Simulation summary

r²SCAN+D3(BJ) run on W4S3Te5 in Pm, -1% uniaxial strain along [010] finished: N(E) within ~0.4 eV of E_F = 0.235 states/eV per atom, E_strained − E_unstrained = 1.151 meV per atom, uniaxial stress σ (positive in tension) = -1.566 GPa
DFT (PBEsol) run on Ag6GeCrS8 in Pm, monoclinic, (010)-plane biaxial strain: +2% finished: cell length a = 6.684 angstrom, unit-cell edge length b = 7.453 angstrom, c-axis lattice parameter = 6.855 angstrom, ρ = 5.000 g cm⁻³, mean nearest-neighbor separation = 2.284 angstrom, distance from sulfur to the closest atom in its first coordination shell = 2.086 angstrom